AgIn (P4mm), started as Cmm2 by PBE+D3 (remark: doubtful: it includes the strain energy of another functional's geometry) => total-energy difference E − E_P4mm -0.08 meV atom⁻¹
Ba2ZrTiO6 (P4mm), started as Cm by DFT-PBE => total-energy difference E − E_P4mm 0.04 meV atom⁻¹
AgBiO2 (C2/m) by DFT-PBEsol => total-energy difference E − E_P4mm -167.6 meV atom⁻¹
rhombohedral barium titanate (R3m) by DFT-PBEsol (remark: doubtful: it includes the strain energy of another functional's geometry) => total-energy difference E − E_P4mm -1.05 meV atom⁻¹
2H-CuInO2 (P63/mmc) by DFT-PBE => total-energy difference E − E_P4mm -435.8 meV atom⁻¹
cubic perovskite strontium hafnate by PET-OMAD-S (machine-learned potential) => total-energy difference E − E_P4mm 1.02 meV atom⁻¹
L10 NiFe (P4/mmm), started as P4/mmm by PW91 (remark: doubtful: it includes the strain energy of another functional's geometry) => total-energy difference E − E_P4mm -25.37 meV atom⁻¹
cubic PbTiO3 (Pm-3m), started as Pmmm by MACE-MPA-0 (machine-learned potential) => total-energy difference E − E_P4mm 47.41 meV atom⁻¹
SrTiO3 (R3m) by MACE-MPA-0 (machine-learned potential) => total-energy difference E − E_P4mm -0.53 meV atom⁻¹
WTeO6 (Fm-3m) by DFT-PBE => total-energy difference E − E_P4mm -6.06 meV atom⁻¹
cubic PbZrO3 (Pm-3m), started as Pm-3m by DFT-r2SCAN => total-energy difference E − E_P4mm 50.03 meV atom⁻¹
calcium titanate (CaTiO3) (R3m) by DFT-r2SCAN => total-energy difference E − E_P4mm 4.84 meV atom⁻¹
Pb2HfTiO6 (R3m) by MACE-MPA-0 (machine-learned potential) => total-energy difference E − E_P4mm 7.97 meV atom⁻¹
In2AsSb (P4mm), started as Pmm2 by DFT-r2SCAN => total-energy difference E − E_P4mm 0.00 meV atom⁻¹
Pb2SnTiO6 (P4mm), started as Cm by DFT-PBE (remark: doubtful: it includes the strain energy of another functional's geometry) => total-energy difference E − E_P4mm -0.01 meV atom⁻¹
NaBiO2 (P2_1/m) by MACE-MPA-0 (machine-learned potential) => total-energy difference E − E_P4mm -45.36 meV atom⁻¹
CaPbNb2O6 (P4/mmm) by SCAN (remark: doubtful: it includes the strain energy of another functional's geometry) => total-energy difference E − E_P4mm 3.62 meV atom⁻¹
Ba2SnTiO6 (Fm-3m) by DFT (LDA) (remark: doubtful: it includes the strain energy of another functional's geometry) => total-energy difference E − E_P4mm -4.25 meV atom⁻¹
cubic potassium niobate by DFT-PBEsol => total-energy difference E − E_P4mm 7.93 meV atom⁻¹
MgZnO2 (R-3m) by TPSS (remark: doubtful: it includes the strain energy of another functional's geometry) => total-energy difference E − E_P4mm 0.48 meV atom⁻¹
copper antimony diselenide (CuSbSe2) (P2_1/m) by DFT (LDA) (remark: doubtful: it includes the strain energy of another functional's geometry) => total-energy difference E − E_P4mm -129.3 meV atom⁻¹